[RPBE] H migration along a Σ3 [1-10](112) symmetric tilt boundary of bcc-W (remark: the same calculation in r2SCAN missed its lab check): relative energy of substitutional H, referenced to the most stable H state there = 2.24 eV, relative energy of interstitial H, referenced to the most stable H state there = 0.00 eV
[r²SCAN] diffusion of H along the (11-23)[1-100] symmetric tilt GB in hcp Ru (remark: this method missed its lab check): relative energy of substitutional H, referenced to the most stable H state there = 1.31 eV, relative energy of interstitial H, referenced to the most stable H state there = 0.00 eV
[r²SCAN] H migration along the fcc Au Σ11 (113)[1-10] symmetric tilt GB (remark: this method missed its lab check): relative energy of substitutional H, referenced to the most stable H state there = 0.33 eV, relative energy of interstitial H, referenced to the most stable H state there = 0.00 eV
[r²SCAN] transgranular (lattice) diffusion of H in fcc Cu (remark: this method missed its lab check): relative energy of substitutional H, referenced to the most stable H state there = 0.96 eV, relative energy of interstitial H, referenced to the most stable H state there = 0.00 eV